Formula; Symmetry; Method; Near-Fermi-level density of states (DOS, window half-width ≈ 0.4 eV) [states/eV per atom]; Shear modulus (VRH average) [GPa]; E_Hill [GPa]; C11 [GPa]; C12 [GPa]; C13 [GPa]
Hf2S; P-3m1; PBEsol; 0.337; 62.16; 163.1; 217.5; 92.61; 115.6